DFT results

When the (010) surface of Ca₂S₆SnZr in P2₁/c, monoclinic (7.0 Å thick) is calculated with PBE0@PBE, the electron affinity is 3.98 eV. When Si₂Ta₂V in P4/mbm, tetragonal is calculated with WC (remark: doubtful: it includes the strain energy of another functional's geometry), the formation energy is -0.57 eV per atom. When the (010) surface of La₂Mg₄PdPt in Amm2, orthorhombic (4.3 Å thick) is calculated with DFT-r2SCAN (remark: doubtful), the work function is 2.76 eV. We ran TM on a Sb substitutional on Nb in AuNb₃ in Pm-3n, cubic (doped with 8.33% antimony) and found that its density of states within about 0.4 eV of the Fermi level is 0.972 states/eV per atom. We ran DFT-PBEsol on a neutral Se antisite on the Te site (site 1 of 2) in Sc₆SeSi₂Te₃ in P-1, triclinic (cell size N_atoms = 36) and found that its density of states within about 0.4 eV of the Fermi level is 0.368 states/eV per atom. When CaMgO₈STe in P3m1, trigonal is calculated with DFT-r2SCAN, the density is 3.501 g/cm³, the mean distance to the nearest neighbour is 1.735 Å, the lattice constant a is 5.429 Å, the lattice constant c is 6.541 Å, the mean distance from S to its 4 nearest neighbours is 1.484 Å and the mean distance from Te to its 4 nearest neighbours is 1.796 Å. We ran DFT-r2SCAN on a neutral P vacancy (next to 1 Co, 2 Fe and 1 P) in FeCoP4 in P2/m (24-atom cell) and found that its density of states within about 0.4 eV of the Fermi level is 0.244 states/eV per atom, its spin polarisation near the Fermi level is 12.99 %, its net spin moment of the cell is 2.652 μB and its largest spin moment on one atom is 0.935 μB. When FeIrTa₃V₃ in R3, rhombohedral is calculated with DFT-r2SCAN, the density is 13.26 g/cm³, the mean distance to the nearest neighbour is 2.499 Å, the lattice constant a is 6.930 Å, the lattice constant c is 8.528 Å, the mean distance from V to its 14 nearest neighbours is 2.848 Å and the mean distance from Ta to its 14 nearest neighbours is 2.856 Å. We ran r2SCAN+D3(BJ) on P substituting for Se (3-fold site) in In3Se4 in R-3m (1 in 16) and found that its lattice constant a is 4.001 Å, its lattice constant c is 38.07 Å, its mean distance from the doped site to its 3 nearest neighbours is 2.499 Å and its change in volume per atom is -0.267 %. We ran SCAN on the (100) surface of ordered Mg₀.₅Cd₀.₅S in Pna2₁, orthorhombic (10.6 Å thick) (remark: doubtful: it includes the strain energy of another functional's geometry) and found that its surface energy is 0.53 J/m². When a two-dimensional structure of MoSe₄Ti in Cm, monoclinic (2-layer-thick film) is calculated with HSE06+D3(BJ), the work function is 5.94 eV. When a neutral Co-on-Mn antisite in Ti2MnIr2CoAl2 in P-4m2 (32-atom cell) is calculated with DFT-r2SCAN (remark: doubtful), the density of states within about 0.4 eV of the Fermi level is 0.268 states/eV per atom, the spin polarisation near the Fermi level is 67.70 %, the net spin moment of the cell is 8 μB and the largest spin moment on one atom is 3.722 μB.